Simulation summary

RPBE//rev-vdW-DF2 run on reaction Ru(Me-amd)2(CO)* → Ru(Me-amd)2* + CO* on Ru/Si-terminated CsCl-type RuSi(110), Me-amd: N,N'-dimethylacetamidinate (remark: this method puts whole depositions too far uphill) finished: reaction energy relative to isolated adsorbed species, without coadsorbate interactions = -0.33 eV
CCSD(T)//ωB97X-D3(BJ) run on gas-phase dissociation SiCl3(NHMe) → SiCl2(NHMe) + Cl (remark: not checked against measurements) finished: bond dissociation energy (BDE) at 0 K = 4.77 eV
HISS run on monoclinic HfO2 [P21/c], F on O's site next to interstitial H, on the O site with 4 Hf neighbours at a mean 2.20 Å, net spin 1 μB at charge -1 and 0 μB at charge -2, in a metastable form at charge -1 (remark: it has rearranged away from the named sites; one charge is never the lowest (negative U); such values missed their lab check) finished: relaxation energy in charge state -1, from the equilibrium geometry of charge state -2 = 1.06 eV, Huang–Rhys factor in charge state -1, starting from the geometry of charge state -2 = 33, energy of the effective phonon mode at charge -1, 1D configuration coordinate for the -1/-2 transition = 26 meV, relaxation energy in charge state -2, from the equilibrium geometry of charge state -1 = 0.93 eV, Huang–Rhys factor in charge state -2, starting from the geometry of charge state -1 = 27, energy of the effective phonon mode at charge -2, 1D configuration coordinate for the -1/-2 transition = 27 meV
r2SCAN meta-GGA run on a-InGaZnO (In:Ga:Zn = 2:2:1), In atom (bonded to 5 O at 2.05 to 2.30 Å), non-defective cell, melt-quench realization 5 (remark: such values missed their lab check, which had only other elements; a learned potential made the glass) finished: QCC C_Q for In-115 = -167 MHz, EFG asymmetry parameter η = 0.88
r²SCAN + Boltzmann transport with a constant mean free path run on rhombohedral NiTe [#166], structure optimized with r2SCAN (remark: this method missed its lab check; without dispersion, so weakly bound layers or chains may lie too far apart) finished: ordinary Hall coefficient R0 at 295 K in a weak field parallel to a (negative for electron-like carriers) = 1.56 ×10⁻¹⁰ m³/C, ordinary Hall coefficient R0 in the low-field limit (T = 295 K, H ∥ c, negative for electrons) = 2.35 ×10⁻¹⁰ m³/C, ordinary Hall coefficient R0 in the weak-field limit at 295 K, averaged over directions (negative for electron-like carriers) = 1.82 ×10⁻¹⁰ m³/C
r²SCAN-D4//PBE0-D3(BJ) run on gas-phase reaction W(NEt2)6 → W(NEt2)5 + NEt2 (remark: not checked against measurements) finished: enthalpy of bond dissociation at 298 K = 179.2 kJ/mol
r²SCAN+rVV10 run on XeF2 adsorbed on Si0.5Ge0.5(100)-(2×1), with one H on each dimer atom, coverage 0.82 per nm², intact (remark: not checked against measurements; one random arrangement of the alloy; at best metastable, as a reacted form is lower in r2SCAN+rVV10) finished: energy of adsorption, negative when adsorption is favorable = -0.33 eV
ωB97M-V//ωB97X-D3(BJ) run on gaseous Mo(C4H6)(CO), name: (butadiene)(carbonyl)molybdenum (remark: not checked against measurements; a ground state's spin is unsure) finished: AIE = 6.55 eV, EA_adiab = 0.70 eV, VDE of the anion = 0.73 eV
ωB97X-D3(BJ) run on gaseous HfCl3(OEt)⁺, doublet, cation of: trichloro(ethoxo)hafnium finished: Hf partial atomic charge (Hirshfeld) = 0.81 e, Hirshfeld charge per Cl atom = -0.09 e, stockholder (Hirshfeld) charge on the EtO ligand = 0.45 e, Hirshfeld atomic spin population of hafnium = 0.01, Hirshfeld spin population per Cl atom = 0.00, ethoxy group spin population (Hirshfeld) = 0.95
ωB97M-V//ωB97X-D3(BJ) run on gas-phase dissociation SeH(tBu)⁻ (in loosely held pieces) → SeH⁻ + tBu (remark: not checked against measurements; the ion is at best metastable) finished: reaction energy for dissociation at 0 K = 0.25 eV
rev-vdW-DF2 run on CHCO/Ir(211) finished: adsorbate net charge from Bader charge analysis = -0.63 e, ΔΦ upon adsorption (1 adsorbate per 1.09 nm²) = -0.10 eV, highest harmonic vibrational frequency of the adsorbate = 2981 cm⁻¹
DFT (PBEsol) run on ZrO2 with the monoclinic P21/c structure, Mg acceptors on 6.25% of the cation sublattice, O-site vacancies (3.12%) providing charge compensation, εxx = εyy = +2% referred to the polar phase's (111) plane, this phase's own lowest-energy orientation, one SQS realization, Zr30Mg2O62 (remark: not checked against measurements) finished: mean static dielectric constant at fixed strain = 21.9, strain-clamped static relative permittivity normal to the film, long axis at about 55° and twofold axis at about 55° to the normal, which lies in the obtuse angle = 21.2, average high-frequency dielectric constant ε∞ = 5.29, ε_min^S (static, smallest principal value) = 18.6, intermediate principal static dielectric constant at constant strain = 22.5, highest principal component of the static clamped-strain permittivity = 24.6
BEEF-vdW on rescaled rev-vdW-DF2 geometries run on In in place of one Si atom in the top plane of the Si-terminated MnP-type RhSi(011) surface, c > a > b cell setting (remark: the same calculation in rev-vdW-DF2 missed its lab check on pure metals) finished: substitutional incorporation energy (In source: gaseous InH3 minus 3/2 H2, Si sink: crystalline Si) = -1.60 eV, energy of segregation from the corresponding site 4.2 Å deep to this site (negative if favorable) = -1.69 eV
r²SCAN+rVV10 run on silicon (100) surface, 2×1 dimer reconstruction, with one hydrogen atom on each dimer atom, reaction Si-H* + SiH2I2 → Si-I* + SiH3I, 1.18 nm² supercell (remark: this method missed its lab check on barriers) finished: activation energy from the adsorbed state = 1.42 eV, saddle-point energy relative to the isolated reactants = 1.05 eV
transition-state theory on r²SCAN+rVV10 run on non-crystalline SiO2 with 4.1 surface OH groups per square nanometer, reaction O-[C3H9Si]* + HfCp2Me2 → O-Hf(C5H5)2Me* + [C3H9Si]Me (HfCp2Me2 = bis(cyclopentadienyl)dimethylhafnium) at a full inhibitor layer of (dimethylamino)trimethylsilane (bound by SiMe3(NMe2) + H* → SiC3H9* + C2H7N; 2.8 per nm²), less one molecule per cell,, A = 1.45 nm², P = 10 Pa (remark: not checked against measurements; an unconfirmed saddle; one patch of a glass that a learned potential made; the slab has a lower form; with estimated vibrations) finished: log₁₀ of the Arrhenius prefactor for the surface reaction starting from the adsorbed state, in s⁻¹, at 250 °C = 11.6, log10 of the rate constant from the adsorbed state in s⁻¹ at 250 °C = -8.2
ωB97M-V//ωB97X-D3(BJ) run on the gas-phase dissociation Co(CO)(NO)(CNMe) → Co(NO)(CNMe) + CO, CNMe: methyl isocyanide (remark: not checked against measurements; spin-contaminated) finished: bond dissociation energy (BDE) at 0 K = 1.21 eV
RPBE on rescaled r²SCAN geometries run on cubic CoSi2 [#225], free-standing (111) nanofilm (thickness 1.12 nm), [1-21] transport at 300 K, 11-atomic-layer slab with two Si-terminated surfaces, each cleaved 1.53 Å above the underlying Si layer (remark: not checked against measurements) finished: G_ball/W = 10.2 G₀/nm, ballistic Landauer conductance per cross-sectional area G/A = 0.695 ×10¹⁵ S/m², (G_bal/A)/(G_bal/A)_bulk = 0.871, fraction of bulk conductivity at the same constant scattering time = 0.589
ωB97M-V//ωB97X-D3(BJ) run on the gas-phase dissociation InH2(OH2)⁺ → InH(OH2) + H⁺ (remark: not checked against measurements) finished: reaction energy for dissociation at 0 K = 9.24 eV
a collision-limit estimate on r²SCAN-D4//PBE0-D3(BJ) run on gas-phase reaction SbMe2(OiPr) → SbMe2 + OiPr (remark: not checked against measurements) finished: upper-limit estimate of log10(k∞ / s⁻¹) at T = 200 °C = -11.7, upper-limit estimate of log10(k∞ / s⁻¹) at T = 300 °C = -6.3, upper-limit estimate of log10(k∞ / s⁻¹) at T = 400 °C = -2.5
a collision-limit estimate on r²SCAN-D4//PBE0-D3(BJ) run on gas-phase reaction [InH2(OMe)]2 → 2 InH2(OMe) (remark: not checked against measurements) finished: upper-limit estimate of log10(k∞ / s⁻¹) at T = 200 °C = -3.5, upper-limit estimate of log10(k∞ / s⁻¹) at T = 300 °C = 0.5, upper-limit estimate of log10(k∞ / s⁻¹) at T = 400 °C = 3.2
PBEsol (partly with r²SCAN force constants) + T-matrix and Boltzmann transport run on rutile SnO2 [P42/mnm], Er on Sn's site, charge -1, no free-carrier scattering, averaged over directions (remark: the same calculation in r2SCAN missed its lab check on dopants that give free carriers; the defect's scattering is probably a little low) finished: defect concentration nd that lowers κL by 10% at 300 K = 3.2e+19 per cm³, defect concentration nd that lowers κL by 50% at 300 K = 5.3e+20 per cm³
ωB97X-D3(BJ) run on the gas-phase ligand exchange MoOCl4 + Al(C2H5)3 → MoO(C2H5)Cl3 + Al(C2H5)2Cl finished: distance between the Mo and Cl atoms of the reacting bond in the first reactant = 2.27 angstrom, Mayer bond order of the reacting Mo-Cl bond in the first reactant = 1.09, Mo Hirshfeld charge (first reactant) = 0.82 e, length of the reacting Al–C bond in the second reactant = 1.96 angstrom, MBO of the reacting Al–C bond in reactant 2 = 1.03, q(Al) (Hirshfeld, second reactant) = 0.57 e
r²SCAN+rVV10//rev-vdW-DF2 run on cubic Mo3Si [#223], (210) facet, outer planes as cut: Mo/Mo4Si/Mo/Si at depths of 0.0/0.5/1.1/1.6 Å (remark: not checked against measurements) finished: work function Φ = 4.46 eV
RPBE//rev-vdW-DF2 run on anti-CdI2-type Ti2O [P-3m1] (remark: not checked against measurements) finished: harmonic-phonon reaction enthalpy for formation from solid Ti and O2 gas (298 K, 1 bar) = -1.656 eV/atom
PBEsol on rescaled r²SCAN geometries run on cubic Mo [#229], free-standing (110) nanofilm (thickness 2.23 nm), thickness 10 ML, temperature 300 K, current direction [1-1-1] (remark: not checked against measurements) finished: G_ball/W = 38.2 G₀/nm, ballistic Landauer conductance per cross-sectional area G/A = 1.34 ×10¹⁵ S/m², (G_bal/A)/(G_bal/A)_bulk = 1.03, fraction of bulk conductivity at the same constant scattering time = 0.881
HSE06 on r²SCAN geometries run on amorphous Ga-Zn oxide (Ga:Zn = 1:2), Ga atom (with a share of the trapped electrons; neighbours O at 1.86, 1.89 and 1.97 Å; nearest metal Zn at 2.35 Å; 3.22 Å from the defect) at an O vacancy holding one H (charge -1; as H on metal; the missing O was bonded to 2 Ga and 1 Zn; nearest metals Zn at 1.6 Å, Ga at 1.8 Å, Zn at 3.0 Å, Ga at 3.2 Å and Zn at 3.3 Å) (remark: such values missed their lab check; a learned potential made the glass; metals trap two of the electrons, and in HSE06 such forms are almost never as stable as charge +1) finished: quadrupole interaction constant C_Q of the ⁷¹Ga nucleus = 26.3 MHz, EFG asymmetry parameter η = 0.68
DFT-LDA run on beryllium- and silicon-codoped wurtzite AlN, with 12.5% and 12.5% of cation sites occupied, respectively, stress-free, single Al36Be6Si6N48 special quasirandom structure, collective polarization reversal through the hexagonal-BN-like intermediate (remark: the same calculation in r2SCAN+rVV10 missed its lab check; real films switch at far lower fields) finished: forward-switching intrinsic Ec, from the steepest gradient of the energy–polarization path = 29.9 MV/cm, backward-switching intrinsic Ec, from the steepest gradient of the energy–polarization path = 29.5 MV/cm
r²SCAN with semicore states run on non-crystalline In-Zn oxide of metal composition In:Zn = 1:3, pristine structure (remark: such values missed their lab check; a learned potential made the glass) finished: mean size of the quadrupole coupling C_Q of ⁶⁷Zn (highest of 4 quenched samples) = 21.8 MHz, scatter (1σ) of the mean size of the quadrupole coupling C_Q of ⁶⁷Zn (over 4 quenched samples) = 0.6 MHz
r²SCAN+rVV10 run on unsupported 8-cation-layer (110) slab cleaved from ferroelectric o-ZrO2 (Pca21), polar axis ∥ c, 3 O_ads (peroxide)/37 Å² on each face (remark: not checked against measurements) finished: E_surf (mean of both faces, relative to the crystal and free O2 at 0 K) = 2.33 J m⁻², total energy referenced to the bulk monoclinic (P21/c) crystal and isolated O2 molecules at T = 0 K = 711.7 meV per cation, energy of the parent bulk crystal relative to the bulk monoclinic (P21/c) phase = 34.8 meV per cation, E_ads per O bound as peroxide (vs. bare film + O2, negative if favorable) = 0.347 eV, abs(E_vac(top face) − E_vac(bottom face)) = 0.00 eV, ΔIP vs. bare film (bulk VBM reference, mean of both surfaces) = 1.98 eV
LDA + Landauer transport run on Mn substituting for Al at the Σ3 (112)[1-10] symmetric tilt grain boundary in CsCl-type RuAl, areal solute density 2.29 atoms/nm² (remark: the same calculation in r2SCAN missed its lab check on pure metals' clean boundaries; what a magnetic solute adds depends strongly on the functional; the functionals differ on the solute's moment; may not be converged) finished: spin-up areal resistance = 2.16 fΩ m², spin-down RA product = 1.63 fΩ m²
RPBE//rev-vdW-DF2 run on reaction Rh(cod)(Cp)* → Rh(cod)* + (Cp)* on Rh(111) precovered with 5.1 H per nm², 1.57 nm² cell, cod: 1,5-cyclooctadiene (remark: the path may rise further; only an estimate, as no saddle converged; the reactant is unbound in this method, so this means little) finished: activation energy (Ea) relative to the adsorbed reactant state = 0.91 eV
transition-state theory on rev-vdW-DF2//r²SCAN+rVV10 run on (0001) face of 4H-SiC with a single OH on every outermost silicon, aniline adsorbed, 0.98 nm² supercell (remark: not checked against measurements; on the hexagonally stacked one of this polytype's two terraces) finished: kB T² d ln k_des/dT for molecular desorption at 250 °C = 0.45 eV, log10 k_des (k_des in s⁻¹) for desorption of the intact molecule at 150 °C = 11.6, log10 k_des (k_des in s⁻¹) for desorption of the intact molecule at 250 °C = 12.6